First-principles data

Calculations on an ordered monolayer of the phosphonic acid C6H2F5O3P (R-PO(OH)2 → RPO3H* + H*, R = pentafluorophenyl, H* on a surface anion) on bare Cu2O(111) (3.23 molecules per nm², 2 per cell) with optB88-vdW on rev-vdW-DF2 geometries (remark: this kind of calculation missed its lab check; such changes were mostly too negative; a non-stoichiometric surface may be more stable; includes a rearrangement of the surface) yield a change in work function after coating, taken as the vacuum-level step with band bending neglected of 0.58 eV.
Calculations on the reaction O(surface) + F2(g) → 2 F(surface) + 1/2 O2(g) on fluorinated bixbyite In2O3(111), 3.4 bridging F nm⁻², after 2.3 O nm⁻² were each replaced by 2 F (1.78 nm² supercell) with HSE06//r2SCAN+rVV10 (remark: not checked against measurements; a rebuilt layer, which a real surface needn't reach) yield an avg. reaction energy, zero to current coverage of -4.40 eV.
Calculations on an As dangling bond (backed by two Ga and one As) near the interface of Al2O3 on As-terminated GaAs(001) (1.6 Å into the GaAs from interface 2, the lower As-terminated (001) face of GaAs against Al2O3, total charge 0, reaction: among the atoms of As• + HF, a step that breaks F-H and forms As-H) with r2SCAN (remark: one path at one site in one model; a more direct path may be much lower; only H's modes are counted; not checked against measurements) yield a vibrational zero-point term in the forward activation barrier for ¹H of -0.134 eV, a ZPE(TS) − ZPE(initial state), D isotope of -0.095 eV, a change in reverse barrier height due to zero-point energy, H case of -0.084 eV, a zero-point vibrational energy correction to the reverse activation barrier, deuterium isotope of -0.059 eV, a zero-point energy contribution to ΔE of reaction, with hydrogen of -0.050 eV and a zero-point energy contribution to ΔE of reaction, with deuterium of -0.036 eV.
Calculations on copper incorporated on the germanium sublattice (Cu(Ge)) in tetragonal ordered Ge0.25Si0.75 (P-4m2) (ordered alloy) with r2SCAN with HSE06 band edges (remark: less sure for a partly filled d or f shell; a charge may not be stable; this method missed its lab check) yield a (-/2-) double acceptor level above the valence band of 0.90 eV and a (-/2-) double acceptor level below the conduction band of 0.02 eV.
With r2SCAN+rVV10, we obtain for the etch step (*Ge)2SiCl2 → the surface without it + SiCl2(g) (SiCl2 leaving; once the site has reacted with 1 Cl2; Ge in place of three of the site's Si neighbours) on dimer-reconstructed Si(100)-(2×1) surface with each dimer atom capped by one Cl (1.18 nm² supercell) (remark: includes the strain of a crowded layer; the saddle may be that of another motion) a r‡(Si-Ge), shorter of two cleaved bonds of 3.59 Å, a Si–Ge distance at the saddle point, longer of two bonds broken by the reaction of 4.39 Å and a lower bound for the TS imaginary mode (magnitude) of 29 1/cm.
Calculations on wurtzite AlN carrying Hf on the cation sublattice at 4.17% site occupancy and C on the anion sublattice at 4.17% site occupancy (zero stress, one Al46Hf2C2N46 special quasirandom structure (SQS)) with LDA (remark: the same calculation in r2SCAN+rVV10 missed its lab check) yield an ε∞ (E ⊥ c) of 4.72 and an ε∞ (E ∥ c) of 5.02.
Calculations on an O atom (of a hydroxyl; neighbours Ga at 2.05 Å (which has 5 O), In at 2.15 Å (3 O); H at 0.969 Å; 0.97 Å from the defect) at interstitial H (charge -1; as a hydroxyl; nearest metals Ga at 2.4 Å, In at 2.5 Å, Ga at 3.0 Å, In at 3.3 Å and Ga at 3.3 Å) in amorphous mixed oxide of indium, gallium and zinc in the atomic proportions 1:2:1 with r2SCAN (remark: such values missed their lab check; a learned potential made the glass; metals trap two of the electrons, and in HSE06 such forms are almost never as stable as charge +1; includes a lasting rearrangement of the glass) yield an oxygen-17 quadrupolar coupling C_Q of -6.46 MHz and a quadrupolar asymmetry parameter η_Q of 0.70.
With HSE06 on r2SCAN geometries, we obtain for a Ga atom (bonded to 5 O at 1.84 to 2.20 Å) in a-In-Ga-O (cation ratio In:Ga = 1:1) (non-defective cell, melt-quench realization 3) (remark: such values missed their lab check; a learned potential made the glass) a ⁷¹Ga quadrupolar coupling constant C_Q of -19.4 MHz.
Calculations on a free pair of neutral cobalt and cadmium atoms (lowest-energy state found, with respect to the isolated atoms) with scalar-relativistic LDA (remark: not checked against measurements) yield an interaction potential at an internuclear distance of 1.3 Å of 36.82 eV, an interaction potential at an internuclear distance of 1.4 Å of 23.35 eV, an interaction potential at an internuclear distance of 1.5 Å of 14.73 eV, an interaction potential at an internuclear distance of 1.6 Å of 9.069 eV, an interaction potential at an internuclear distance of 1.8 Å of 3.105 eV and an interaction potential at an internuclear distance of 2 Å of 0.387 eV.
With PBEsol ΔSCF on r2SCAN geometries, we obtain for indium on the gallium site (In(Ga)) in monoclinic indium gallium zinc oxide (InGaZnO4) (P2/m) (Ga and Zn ordered in rows, charge 0, atom: In with 5 O at 2.07 to 2.22 Å, part of the defect) (remark: such values missed their lab check, which had only other elements) an In 3d core-level binding energy shift relative to the average over In sites in the perfect crystal of 0.15 eV.
With DD-PBE0 on r2SCAN+rVV10 cells, we obtain for amorphous SiO2 of ordinary density, built by bond switching (remark: the glass is a bond-switching model) a theoretical E_gap with localized tail states counted of 10.63 eV.
Calculations on SiMe3(OEt) adsorbed on hydroxylated α-Al2O3(0001), with 15.3 bridging OH per nm² (non-dissociative adsorption, θ = 0.73 nm⁻²) with r2SCAN+rVV10 yield a shortest O-H···O hydrogen bond length, from surface H to acceptor O of 1.94 Å, a largest Si-O bond length change upon adsorption of 0.014 Å, a largest C-O bond length change upon adsorption of 0.014 Å and a largest Si-C bond length change upon adsorption of -0.013 Å.
With HSE06-D3(BJ)//r2SCAN+rVV10, we obtain for the reaction [C5H6N]* + Ru(tmm)(CO)3 → [C5H6N]Ru(tmm)(CO)2* + CO (Ru(tmm)(CO)3 = tricarbonyl(trimethylenemethane)ruthenium) at a full inhibitor layer of pyridine (bound by pyridine + H* → C5H6N*; 1.4 per nm²) on amorphous TiO2 with 4.1 OH per nm² (1.46 nm² cell) (remark: not checked against measurements; from a constrained structure, not a true saddle; one patch of a glass that a learned potential made; the reference layer relaxed to a lower form) a transition-state energy relative to the separated reactants of 1.86 eV and a transition-state energy relative to the adsorbed state of 2.70 eV.
Calculations on interstitial C near the interface of SiO2 on the polar faces of 4H-SiC (0.5 Å into the 4H-SiC from interface 1, the Si face, (0001), of 4H-SiC against SiO2, bonded to 2 C + 1 Si at charge +2, bonded to 1 C + 3 Si at charge -2) with HISS (remark: one site in one model; the same calculation in HSE06 missed its lab check) yield an ε(+2/+1) − E_VBM, 4H-SiC of 0.93 eV and an ε(+1/0) − E_VBM, 4H-SiC of 1.48 eV.
Calculations on an O atom (bonded to 1 In and 2 Ga; 3.92 Å from the defect) at an O vacancy (charge +2; the missing O was bonded to 4 In; nearest metals In at 2.0 Å, In at 2.2 Å, In at 2.5 Å, Ga at 3.2 Å and In at 3.5 Å) in a-In-Ga-O (cation ratio In:Ga = 1:2) with LAK on r2SCAN geometries (remark: such values missed their lab check; a learned potential made the glass; includes a lasting rearrangement of the glass) yield an oxygen-17 quadrupolar coupling C_Q of 5.28 MHz.
Calculations on the protolytic elimination of C2H6 from Ga(C2H5)3 + HCOOH to form Ga(C2H5)2(HCOO) in the gas phase with PW6B95-D3(BJ)//ωB97X-D3(BJ) (remark: the same calculation in ωB97M-V missed its lab check on activation energies) yield an enthalpy of activation at 298 K (singlet pathway, from separated reactants) of -31.4 kJ/mol.
Calculations on the asymmetric 101° grain boundary (-1 -2 0)/(0 2 1) in C49 ZrSi2 with r2SCAN yield a site-to-nucleus distance of the largest interstitial site of 2.35 Å.
Calculations on I2 adsorbed on the Si-terminated (10-11) surface of hexagonal MoSi2 with detailed balance with unit sticking on rev-vdW-DF2 (remark: this method missed its lab check on binding energies; some starts fell apart, so it may be short-lived) yield a log10(k_des/s⁻¹) at 200 °C of 5.7, a log10(k_des/s⁻¹) at 300 °C of 7.3 and a log10(k_des/s⁻¹) at 400 °C of 8.5.
With PBE0-D3(BJ) on r2SCAN+rVV10 geometries, we obtain for the reaction Si-O + HCl → Si-Cl + H-O of one molecule with one Si-O bond in organosilicate glass (SiCOH) with CH2 as a quarter of its bridges (modelled as Si32C16O48H32) (at one 1.63 Å bond picked as typical, with the attacked Si bonded to 3 O and 1 C, and the leaving O to 2 Si at an angle of 140° to the bond) (remark: not checked against measurements; the glass is a bond-switching model) an energy of the pre-reaction complex relative to the gas-phase molecule and the bare glass of -0.34 eV.
Calculations on the vapor-phase conversion of IrF6 and SiH2Cl2 into IrClF5 and SiH2ClF by exchange of ligands with ωB97M-V on a saddle from the learned potential OrbMol-v2 (remark: not checked against measurements; DFT didn't confirm this saddle; strong spin-orbit coupling is left out) yield a transition-state electronic energy relative to the separated reactants (quartet path, step 1 of 2) of 106.4 kJ/mol.
Calculations on the gas-phase reaction ZnMe(OtBu) → ZnMe(OH) + Me2C=CH2 with r2SCAN-D4//PBE0-D3(BJ) (remark: not checked against measurements) yield a heat of reaction at 298 K (ΔH, negative if exothermic) of 60.3 kJ/mol.
With LAK on r2SCAN geometries, we obtain for an O atom (bonded to 3 In and 1 Ga; 3.70 Å from the defect) at an O vacancy (charge 0; the missing O was bonded to 3 In and 1 Zn; nearest metals Zn at 1.8 Å, In at 1.9 Å, In at 2.1 Å, In at 2.2 Å and In at 3.6 Å) in amorphous mixed oxide of indium, gallium and zinc in the atomic proportions 2:1:1 (remark: such values missed their lab check; a learned potential made the glass; includes a lasting rearrangement of the glass) an oxygen-17 quadrupolar coupling C_Q of -1.51 MHz.
Calculations on the jump of one host Ti atom into a neighboring Ti vacancy in Ti5Si3 (P63/mcm) (3.12 Å jump with fractional vector -0.08, 0.33, 0.25, from the 4d Ti site to the 6g Ti site) with r2SCAN (remark: not checked against measurements) yield a migration barrier of 2.38 eV and a reverse migration barrier of 3.14 eV.
With r2SCAN-D4//ωB97X-D3(BJ), we obtain for the gas-phase dissociation HfCp2(OH)2 → HfCp2(OH) + OH (remark: not checked against measurements) a bond dissociation energy at 0 K of 4.73 eV.
With ωB97M-V/SMD//B3LYP-D4 with no outer waters, we obtain for aqueous C10H13N2O8³⁻ (singlet, protonated at amine N; ligand, in any protonation state: ethylenediaminetetraacetate) a highest occupied orbital eigenvalue ε_H of -8.115 eV, an orbital energy of the possibly diffuse LUMO of 1.036 eV, a continuum solvation free energy ΔG_solv of -1531.1 kJ/mol and a magnitude of the dipole moment with the center of mass as origin of 15.37 D.
Calculations on wurtzite Al0.75Sc0.25N with oxygen substituted on 6.25% of anion sites and a compensating cation-vacancy concentration of 2.08% of cation sites ((0001) epitaxial film, +2% biaxial strain, alloy modeled by one Al35Sc12N45O3 SQS) with r2SCAN (remark: the same calculation in r2SCAN+rVV10 missed its lab check) yield an electromechanical coupling coefficient k_t² of 21.4 %.
With r2SCAN with half a core hole, we obtain for an O atom (neighbours Zn at 1.88 Å (which has 4 O), Zn at 1.95 Å (4 O), In at 2.12 Å (5 O)) in amorphous mixed oxide of indium, gallium and zinc in the atomic proportions 1:3:2 (no defects, quench #2, broadening = 1 eV, energy calibrated to expt. ZnO peak) (remark: such values missed their lab check; a learned potential made the glass) an O K-edge XANES peak energy (peak 5 of 5) of 544.9 eV.
With PBEsol + Boltzmann transport with a constant mean free path, we obtain for cubic BiPtSe (P213) (structure optimized with r2SCAN) (remark: the same calculation in r2SCAN missed its lab check; the mean Hall coefficient's sign depends on the scattering that is assumed) a weak-field ordinary Hall coefficient at 295 K of 2.01 ×10⁻¹⁰ m³/C.
Calculations on the gas-phase electron-impact reaction e + MoCl5(SH) → MoCl4(SH)⁺ + Cl + 2e with the cation as loosely bound fragments with B2GP-PLYP-D3(BJ)//ωB97X-D3(BJ) (remark: not checked against measurements) yield a thermodynamic threshold (T = 0 K) of 9.15 eV.
Calculations on As substituting for P at an intrinsic stacking fault (ISF) on (111) in cubic indium monophosphide (InP) (F-43m) (charge state 0) with PBEsol on rescaled r2SCAN geometries (VASP) (remark: not checked against measurements) yield a segregation energy at the site closest to the fault plane (negative = bound) of 0.000 eV and a segregation energy at the lowest-energy site near the fault (negative = bound) of 0.000 eV.
Calculations on an O atom (neighbours Zn at 1.91 Å (which has 3 O), Zn at 1.96 Å (5 O), In at 2.08 Å (4 O); 2.77 Å from the defect) at an O vacancy (charge 0; the missing O was bonded to 1 In, 1 Ga and 2 Zn; nearest metals Ga at 1.7 Å, Zn at 1.7 Å, Zn at 1.9 Å, In at 2.8 Å and Ga at 3.5 Å) in amorphous mixed oxide of indium, gallium and zinc in the atomic proportions 1:3:6 with LAK ΔSCF on r2SCAN geometries (remark: not checked against measurements; a learned potential made the glass) yield a ΔE_B(O 1s) with respect to the pristine-film O average of -0.74 eV.
With HSE06 (partly with r2SCAN force constants) + T-matrix and Boltzmann transport, we obtain for the nitrogen interstitial (N(i)) in zinc-blende gallium monoarsenide (F-43m) (net charge -1 per defect, number density 1 x 10^20/cm^3, scattering by free charge carriers excluded) (remark: the same calculation in r2SCAN missed its lab check on dopants that give free carriers; the defect's scattering is probably a little low; from a small supercell, whose images affect the defect strongly; rough, as an atom is too loosely held to be harmonic) a lattice thermal conductivity reduction at room temperature of 56 % and a thermal resistivity increment ΔW (300 K) of 28 m K/kW.